Computed values

| Crystal | Case | Theory | Remark | Result |
|---|---|---|---|---|
| α-quartz SiO2 | C at the O position, net spin 1 μB at charge +1 and 2 μB at charge 0, in a metastable form at charge 0 | r2SCAN | one charge is never the lowest (negative U); one vibration describes it poorly; from an extrapolated curve; such values missed their lab check | Huang–Rhys factor on the q = 0 potential energy surface, starting from the q = +1 structure 150 |
| monoclinic HfO2 | Au at the Hf position, net spin 1 μB at charge -2 and 0 μB at charge -3 | HSE06 | it has rearranged away from the named sites; one vibration describes it poorly; such values missed their lab check | Huang–Rhys factor on the q = -2 potential energy surface, starting from the q = -3 structure 97; ħΩ (charge -2, -2/-3 configuration coordinate) 20 meV; Huang–Rhys factor on the q = -3 potential energy surface, starting from the q = -2 structure 82; ħΩ (charge -3, -2/-3 configuration coordinate) 17 meV; emission bandwidth at 0 K for electron capture by a center of charge -2 0.38 eV |